{"compound": "Pt2IrLa3", "space_group": "C2/m, no. 12", "system": "silver substituting for platinum (AgPt) (site 2 of 2), substituted fraction x = 1/12", "method": "PBEsol", "remark": "doubtful", "substitution energy [eV]": 1.96}
{"compound": "In3Al3Co8Mn2", "space_group": "Pm, no. 6", "method": "PBEsol", "formation energy [eV per atom]": -0.14}
{"compound": "LaY2In3", "space_group": "P4/mmm", "method": "PBEsol", "density of states within about 0.2 eV of the Fermi level [states/eV per atom]": 0.523, "shear modulus (Hill average) [GPa]": 26.47, "Young's modulus (Hill average) [GPa]": 69.41, "elastic constant C11 [GPa]": 73.08, "elastic constant C12 [GPa]": 54.72, "elastic constant C13 [GPa]": 54.33}
{"compound": "HgSbTeI", "space_group": "Cm, no. 8", "system": "(010)-oriented surface, 4.2 Å thick layer", "method": "rVV10", "electron affinity [eV]": 3.64}
{"compound": "NiMnSe2", "space_group": "P-3m1, no. 164", "system": "(10-10)-oriented surface, 9.4 Å thick layer", "method": "HSE06", "remark": "doubtful", "largest spin moment on one atom [μB]": 4.429}
{"compound": "InCl3", "system": "ultrathin sheet", "method": "LDA", "mean in-plane Young's modulus of the sheet [N/m]": 18.10}
{"compound": "Pt3NiSi4", "space_group": "Pm, no. 6", "method": "PBEsol", "bulk modulus [GPa]": 194}
{"compound": "β-V2Cu3O8", "system": "silver substituting for copper (Ag_Cu) (site 2 of 2), substituted fraction x = 1/6", "method": "PBEsol0", "remark": "not the ground state; doubtful", "calculated widest gap near the Fermi level [eV]": 2.691, "experimental value": "V2Cu3O8 (phase not stated): band gap 2.0 eV (n-type, approximate)"}
{"compound": "TaNbCu3Al3", "space_group": "P4mm", "system": "Au substituting for Cu (next to 2 Al, 6 Cu, 2 Nb and 2 Ta), 1 in 12", "method": "PET-OMat-S (machine-learned potential)", "substitution energy [eV]": -0.17}
{"compound": "InCu4Au4", "space_group": "I4/m, no. 87", "system": "(100)-oriented surface, 8.0 Å thick layer", "method": "r2SCAN", "mean distance to the nearest neighbour [Å]": 2.574, "distance between the film's outermost nuclei [Å]": 6.944, "shortest distance between two atoms [Å]": 2.488}
{"compound": "TeSe2", "system": "ultrathin sheet", "method": "HSE12", "ionization potential [eV]": 6.14}
{"compound": "A15 IrMo3", "system": "cerium substituting for molybdenum (CeMo), substituted fraction x = 1/24", "method": "mBEEF", "remark": "doubtful: it includes the strain energy of another functional's geometry", "substitution energy [eV]": 1.13}
{"compound": "HfAl6MgN8", "space_group": "C2/m, no. 12", "system": "indium substituting for aluminum (InAl) (site 1 of 3), substituted fraction x = 1/12", "method": "HSE06", "remark": "doubtful: it includes the strain energy of another functional's geometry", "substitution energy [eV]": 4.73}
{"compound": "Al4AuPtBa2", "space_group": "Amm2, no. 38", "system": "(010)-oriented surface, 8.5 Å thick layer", "method": "HSE06", "work function [eV]": 3.77}
{"compound": "HgBa2O2Br2", "space_group": "C2/m, no. 12", "system": "(010)-oriented surface, 6.4 Å thick layer", "method": "mBEEF", "ionization potential [eV]": 5.34}
{"compound": "Sc4GeO8", "space_group": "C2/m", "system": "(110) surface, 8.9 Å film", "method": "r²SCAN+D3(BJ)", "ionization potential [eV]": 5.71}